GaAs(110) passivated with one OH group on every outermost Ga and one H atom on every outermost As, band of the symmetric C-H stretch of CH3 bonded to Si (3 modes per cell) at the reacting site after the step O-H* + SiMe3(NMe2) → O-SiMe3* + HNMe2, 1.4 nm² cell by rev-vdW-DF2 (remark: the product may have lower forms) => harmonic vibrational frequency (intensity-weighted average) 2918 1/cm
a-InGaZnO4 with 6.9 surface OH sites per nm², band of the O-H stretch of OH bonded to two Zn (one mode per cell) at the reacting site after the step O-H* + O-SiH2(NEt2)* → (O)2SiH2* + HNEt2 (earlier: SiH2(NEt2)2 binds at O-H and loses NEt2 as HNEt2), 1.2 nm² cell by r2SCAN+rVV10 (remark: such values missed their lab check in r2SCAN+rVV10; one small patch, and a learned potential made the glass; the product may have lower forms) => ω_harm 3770 1/cm, anharmonic vibrational frequency in the Morse approximation 3579 1/cm, vibrational wavenumber in the harmonic approximation with hydrogen exchanged for deuterium 2745 1/cm
β-phase Si3N4 (10-10) surface with areal densities of 4.5 NH2/nm² and 4.5 NH/nm², band of the twist of NH2 bonded to Hf and Si (mixed with the wag of NH2 bonded to Hf and Si; one mode per cell) at the reacting site after the step N-H* + HfCl4 → N-HfCl3* + HCl, 1.3 nm² cell by rev-vdW-DF2 (remark: such values missed their lab check in r2SCAN+rVV10; the product may have lower forms) => ω_harm 1083 1/cm
SiO2(101) (α-cristobalite, 4.9 single silanols/nm²), band of the symmetric C-H stretch of CH2 bonded to two C (mixed with the C-H stretch of CH bonded to two C and Ir; the higher in wavenumber of 2 such; 2 modes per cell) at the reacting site after the step O-H* + Ir(EtCp)(cod) → O-Ir(cod)* + EtCpH (cod = 1,5-cyclooctadiene), 1.6 nm² cell by r2SCAN+rVV10 (remark: such values missed their lab check in r2SCAN+rVV10; the product may have lower forms) => harmonic vibrational frequency (intensity-weighted average) 3032 1/cm, anharmonic vibrational frequency in the Morse approximation 2900 1/cm, vibrational wavenumber in the harmonic approximation with hydrogen exchanged for deuterium 2206 1/cm
W(110) with no preadsorbed species, band of the rock of CH3 bonded to C (mixed with the C-C stretch of CH3 bonded to C; the lower in wavenumber of 2 such; one mode per cell) at the reacting site after the step EtSH → SEt* + H* (EtSH dissociates at a bond to H), 1.1 nm² cell by PBEsol (remark: such values missed their lab check in r2SCAN+rVV10; the product may have lower forms) => ω_harm 936 1/cm
hydroxylated monoclinic HfO2(-111) with terminal and bridging OH densities of 2.3 and 2.3 nm⁻² respectively, band of the O-H stretch of hydrogen-bonded OH bonded to two Hf (one mode per cell) at the reacting site before the step O-H* + AlEt3 → O-AlEt2* + C2H6, 1.3 nm² cell by r2SCAN+rVV10 (remark: such values missed their lab check in r2SCAN+rVV10) => ω_harm 3115 1/cm, vibrational wavenumber in the harmonic approximation with hydrogen exchanged for deuterium 2273 1/cm
bare GaN(10-10), band of the antisymmetric Ga-N stretch of N bonded to three Ga and Mo (the highest in wavenumber of 3 such; one mode per cell) at the reacting site after the step MoO2Cl2 → MoO2Cl* + Cl*, 1.0 nm² cell by r2SCAN+rVV10 (remark: the product may have lower forms) => ω_harm 603 1/cm
Rh(111) with no preadsorbed species, gain peak (mostly the C-H stretch of CH3 bonded to two Rh; the higher in wavenumber of 2 such) in the infrared difference spectrum (after less before, reacting groups only, field normal to the surface, 20 cm-1 line width) of the step AlMe3 → AlMe2* + Me*, 1.0 nm² cell by r2SCAN+rVV10 (remark: such values missed their lab check in r2SCAN+rVV10; the product may have lower forms) => ω_harm 2987 1/cm
Ru(0001) with no preadsorbed species, loss peak (mostly the umbrella of CH3 bonded to Ru and Si) in the infrared difference spectrum (after less before, reacting groups only, field normal to the surface, 20 cm-1 line width) of the step Cl* + SiMe3* → SiMe3Cl (earlier: SiMe3Cl dissociates at its bond to Cl), 1.0 nm² cell by r2SCAN+rVV10 (remark: such values missed their lab check in r2SCAN+rVV10; the product may have lower forms) => ω_harm 1309 1/cm
otherwise H-saturated Si(110) surface, band of the bend of SiH bonded to three Si (2 modes per cell) at the reacting site before the step Cl* + H* → HCl(g) (at two top atoms that face each other across a trough (Ge-Cl and Ge-H)), 1.3 nm² cell by PBEsol => harmonic vibrational frequency (intensity-weighted average) 586 1/cm
Ir(111) with no preadsorbed species, band of the antisymmetric deformation of CH3 bonded to Pt (6 modes per cell) at the reacting site after the step Pt(MeCp)Me3 → C9H15Pt* + H* (Pt(MeCp)Me3 dissociates at a C-H bond of the ring's methyl), 1.0 nm² cell by PBEsol (remark: such values missed their lab check in r2SCAN+rVV10; the product may have lower forms) => harmonic vibrational frequency (intensity-weighted average) 1378 1/cm
β-Ga2O3 in C2/m, Li_{Ga}-Si_{Ga} pair, charge 0, at a 4-fold site of Ga, C1 symmetry, local vibrational mode: the highest of 3, mainly a stretch of O-Si by PBEsol at r2SCAN's lattice (remark: its lab check passed, but had no case like this) => harmonic vibrational wavenumber 957 1/cm
hexagonal La2O3, N_{O}-Si_{La} pair, charge -2, at a 6-fold site of O, C1 but nearly Cs symmetry, local vibrational mode: the 3rd highest of 3, mainly a stretch of O-Si by RPBE at r2SCAN's lattice (remark: its lab check passed, but had no case like this) => harmonic vibrational wavenumber 578 1/cm
4H-SiC(0001):OH (1 OH per top Si), band of the rock of CH3 bonded to N (the higher in wavenumber of 2 such; 3 modes per cell) at the reacting site after the step O-H* + Hf(NMe2)4 → O-Hf(NMe2)3* + HNMe2, 1.0 nm² cell by r2SCAN+rVV10 (remark: an idealized termination; the product may have lower forms) => harmonic vibrational frequency (intensity-weighted average) 1266 1/cm
Si0.5Ge0.5(100) with every dimer's Si capped by OH and its Ge by H, the OH groups on alternate sides of the row, band of the Si-O stretch of O bonded to Hf and Si (mixed with the symmetric N-C stretch of CH3 bonded to N; Hf-O stretch of O bonded to Hf and Si; one mode per cell) at the reacting site after the step O-H* + Hf(NMe2)4 → O-Hf(NMe2)3* + HNMe2, 1.2 nm² cell by PBEsol (remark: one random arrangement of the alloy; the product may have lower forms) => ω_harm 989 1/cm
Ag(111) with no preadsorbed species, band of the umbrella of CH3 bonded to Si (3 modes per cell) at the reacting site after the step SiMe3(NMe2) → SiMe3* + NMe2*, 1.2 nm² cell by PBEsol (remark: such values missed their lab check in r2SCAN+rVV10; the product may have lower forms) => harmonic vibrational frequency (intensity-weighted average) 1194 1/cm
Mo(110) with no preadsorbed species, loss peak (mostly the antisymmetric stretch of H bonded to Mo and Si; the higher in wavenumber of 2 such) in the infrared difference spectrum (after less before, reacting groups only, field normal to the surface, 20 cm-1 line width) of the step SiH2Cl* → SiH2* + Cl* (earlier: SiH2Cl2 dissociates at its bond to Cl), 1.1 nm² cell by r2SCAN+rVV10 (remark: such values missed their lab check in r2SCAN+rVV10; the product may have lower forms) => ω_harm 1178 1/cm
otherwise H-covered Ge(110), band of the Ge-H stretch of GeH bonded to three Ge (one mode per cell) beside the reacting site before the step GeH4(g) → GeH3* + H* (at two bonded surface atoms (bare Ge and bare Ge)), 1.4 nm² cell by r2SCAN+rVV10 => ω_harm 2020 1/cm, anharmonic vibrational frequency in the Morse approximation 1939 1/cm, vibrational wavenumber in the harmonic approximation with hydrogen exchanged for deuterium 1438 1/cm
zinc blende InP in F-43m, N_{P}-P_{In} pair, charge 0, C3v symmetry, local vibrational mode: the 2nd highest of 7 found about its light atoms, 2-fold degenerate by RPBE at r2SCAN's lattice (remark: further local modes may be missing) => harmonic mode frequency ω (64-site supercell, Brillouin zone sampled at one point) 374 1/cm
Al(111) with no preadsorbed species, band of the antisymmetric Al-N stretch of N bonded to two Al and two C (mixed with the skeletal bend at N bonded to two Al and two C; one mode per cell) at the reacting site before the step SiMe3* → SiMe2* + Me* (earlier: SiMe3(NMe2) dissociates at its bond to NMe2), 1.1 nm² cell by r2SCAN+rVV10 (remark: such values missed their lab check in r2SCAN+rVV10) => ω_harm 427 1/cm, vibrational wavenumber in the harmonic approximation with hydrogen exchanged for deuterium 396 1/cm
ZnTe in F-43m, Cl on Te's site next to P on Te's site, charge 0, Cs symmetry, local vibrational mode: the highest of 9, mainly a stretch of Zn-P by HSE06 at r2SCAN's lattice => harmonic mode frequency ω (64-site supercell, Brillouin zone sampled at one point) 374 1/cm
c-In2O3, point defect F_{i}, charge 0, C1 symmetry, local vibrational mode: the highest of 2, mostly of atoms other than the defect's F by RPBE at r2SCAN's lattice (remark: its lab check passed, but had no case like this) => harmonic vibrational wavenumber 664 1/cm
hydroxylated MgO(111) with 13.1 bridging OH groups per nm², band of the skeletal bend at N bonded to two C and Hf (mixed with the antisymmetric Hf-N stretch of N bonded to two C and Hf; rock of CH3 bonded to N; one mode per cell) at the reacting site after the step O-H* + Hf(NMe2)4 → O-Hf(NMe2)3* + HNMe2, 0.9 nm² cell by rev-vdW-DF2 (remark: such values missed their lab check in r2SCAN+rVV10; the product may have lower forms) => ω_harm 496 1/cm
cubic Y2O3 in Ia-3, Si_{Y}-H_{i} pair, charge 0, C3 symmetry, local vibrational mode: the 4th highest of 4 by r2SCAN (remark: its lab check passed, but had no case like this; the structure may be metastable in r2SCAN) => harmonic vibrational wavenumber 767 1/cm, harmonic LVM frequency ω with ³⁰Si instead of ²⁸Si as the defect Si atom 763 1/cm